First-principles data

Formula; Symmetry; Theory; Remark; Result
CoMnNd₂O₆; P2₁/c, no. 14; r²SCAN+U; 4f moments left out; "maximum local moment m_max 2.76 μB; saturation magnetisation μ_0M_s 0.60 T; lowest energy among non-FM spin configurations, referenced to FM 22 meV per magnetic atom"
Ga₂₆N₂₇Sn; Fm-3m, no. 225; r²SCANh; -; computed band gap Eg 0.0 eV